r2SCAN+rVV10 gives AsSF in P2_1/m, No. 11 a modulus of elasticity in shear of 13.6 GPa, a modulus of elasticity in tension of 33.4 GPa, a Poisson ratio (ν) of 0.22, a ρ of 3.38 g/cm3, a bulk modulus under hydrostatic loading of 13.9 GPa and a universal elastic anisotropy (AU) of 5.1.
r2SCAN shifted to the HSE06 gap predicts that Aurivillius-phase CBTi in Cmc2_1, No. 36 has a photon energy hν at the 1 per micron onset of direct absorption of 4.19 eV, a computed energy difference ΔE (absorption onset minus band gap) of 0.24 eV, a photon energy hν at the 10 per micron onset of direct absorption of 4.45 eV, an α_dir(589 nm) of 0.00 per μm and an ideal solar cell efficiency η (thickness L = 0.5 μm, direct absorption) of 0.0 %.
r2SCAN+rVV10 shifted to the HSE06 gap gives K2Tb2ZrSe6 in C2/m, No. 12 a RI (long-wavelength limit) of 2.41, a high-frequency dielectric constant of 5.82, a refractive index at a wavelength of 589 nm of 2.67, a Δn (long-wavelength limit) of 0.236, a Δn(589 nm) of 0.385 and a photon energy hν at the 1 per micron onset of direct absorption of 2.81 eV.
DFT (r2SCAN) gives Au8Ge2Bi in C2/m, No. 12 a lightness (L*) of 86, a color coordinate a* of 1, a CIE b* of 3 and a C* (CIELAB color) of 3.
r2SCAN+U gives Ba2LaWO6 in P2_1/c, No. 14 an effective mass of electrons at an angle of 5° to the normal of the ab plane of 8.0 mₑ and a me* perpendicular to that axis of 0.68 mₑ.
r2SCAN+U+rVV10 predicts that caesium chromium triiodide in Pbcn, No. 60 has a 5p-projected electron count per Cs site in the occupied bands of 6.0, a Cs 5p-band center vs. VBM (occupied states) of -8.49 eV, a 3d-projected electron count per Cr site in the occupied bands of 4.7, a Cr 3d-band center vs. VBM (occupied states) of -2.03 eV, a 5p-projected electron count per I site in the occupied bands of 5.5 and an I 5p-band center vs. VBM (occupied states) of -2.51 eV.
r2SCAN+rVV10 shifted to the HSE06 gap predicts that Cs2PuI2Cl4 in C2/m, No. 12 has a refractive index along the b axis at 589 nm of 1.95, a n (λ = 589 nm, E at 10° to c) of 1.96 and a refractive index nearly perpendicular to (100) at a wavelength of 589 nm of 2.19.
r2SCAN+rVV10 predicts that Ba2NiCuSb2 in P-6m2, No. 187 has a Vzz at the Ba nucleus of -6.39 ×10²¹ V/m², an electric field gradient asymmetry η at the barium nucleus of 0.00, an absolute value of the nuclear quadrupole coupling constant of barium of 36.5 MHz, a highest zero-field quadrupole resonance frequency of the Ba nuclei of 18.2 MHz, a Vzz at the Cu nucleus of 7.80 ×10²¹ V/m² and an electric field gradient asymmetry η at the copper nucleus of 0.00.
r2SCAN+rVV10 predicts that KRh2Se4 in P2/m, No. 10 has a mean ε2 over 800–2500 nm (interband only, no Drude term) of 4.6.
DFT (r2SCAN) predicts that La2ScPt4Ga3 in P-4m2, No. 115 has a La 5d contribution to N(EF) in states per eV per La atom of 0.79, a La 4f contribution to N(EF) in states per eV per La atom of 0.096, a Sc 3d contribution to N(EF) in states per eV per Sc atom of 0.66, a Pt 5d contribution to N(EF) in states per eV per Pt atom of 0.38, a Ga 4s contribution to N(EF) in states per eV per Ga atom of 0.042 and a Ga 4p contribution to N(EF) in states per eV per Ga atom of 0.48.
r2SCAN+rVV10 predicts that Rb2SiBr6 in Fm-3m has an electron effective mass of 0.41 mₑ.
r2SCAN+U predicts that RaLuFe4O7 in P1, No. 1 has a mh at 16° to [100] of 16 mₑ, an effective mass of holes at 20° to the ab-plane normal of 35 mₑ and a hole effective mass at 21° from the normal to the ac plane of 38 mₑ.
DFT (r2SCAN) predicts that TaFeAs in Pnma, No. 62 has a Vzz at the Ta nucleus of -11.5 ×10²¹ V/m², an electric field gradient asymmetry η at the tantalum nucleus of 0.63, an absolute value of the nuclear quadrupole coupling constant of tantalum of 880 MHz, a highest zero-field quadrupole resonance frequency of the Ta nuclei of 181 MHz, a Vzz at the Fe nucleus of -1.12 ×10²¹ V/m² and an electric field gradient asymmetry η at the iron nucleus of 0.31.
DFT (r2SCAN) predicts that Cu5Al2 in Cccm, No. 66 has an enthalpy of formation of -0.15 eV atom⁻¹.
DFT (r2SCAN) gives Ce3NiS6 in Cmc2_1, No. 36 a D(EF) of 1.41 per eV per atom.
DFT (r2SCAN) predicts that LaBi3Ti3O12 in Pc has a bulk modulus under hydrostatic loading of 90.1 GPa.
r2SCAN+rVV10 shifted to the HSE06 gap gives KPbNpCl6 in P-31c a n⊥c (λ = 589 nm) of 1.77 and an index of refraction along c at a wavelength of 589 nm of 1.71.
DFT (r2SCAN) gives Au6InSb in P4/mmm, No. 123 a volume-specific absorption cross-section σ_abs/V of a small sphere in H₂O (400–700 nm) of 17 μm²/μm³ and a volume-specific absorption cross-section σ_abs/V of a small sphere in H₂O (700–1350 nm) of 2.8 μm²/μm³.
DFT (r2SCAN) predicts that LaPd6Pt6 in Immm, No. 71 has a D(EF) of 1.16 per eV per atom.
r2SCAN+rVV10 shifted to the HSE06 gap predicts that Tl3TeCl in C2/m, No. 12 has a n (λ = 589 nm, E at 39° to c) of 3.78, a refractive index along the b axis at 589 nm of 4.15 and an index of refraction at 14° to the a-axis for a wavelength of 589 nm of 5.03.
r2SCAN+rVV10 predicts that copper antimony ditelluride in Pna2_1, No. 33 has a 3d-projected electron count per Cu site in the occupied bands of 9.8, a Cu 3d-band center vs. VBM (occupied states) of -2.60 eV, a 5s-projected electron count per Sb site in the occupied bands of 1.9, a Sb 5s-band center vs. VBM (occupied states) of -9.37 eV, a 5p-projected electron count per Sb site in the occupied bands of 2.8 and a Sb 5p-band center vs. VBM (occupied states) of -3.78 eV.
DFT (r2SCAN) gives Y2Ga3Sn in Pmm2 an enthalpy of formation of -0.67 eV atom⁻¹.
r2SCAN+rVV10 predicts that AgPbH2Cl8 in P-1 has a H–Cl nearest-neighbor distance of 1.30 Å, an Ag–Cl nearest-neighbor distance of 2.48 Å and a Pb–Cl nearest-neighbor distance of 2.49 Å.
r2SCAN+rVV10 gives Ga2Sn2Bi in P4/mbm, No. 127 an energy width ΔE of the hyperbolic window of 0.00 eV and a mean ε2 over 800–2500 nm (interband only, no Drude term) of 124.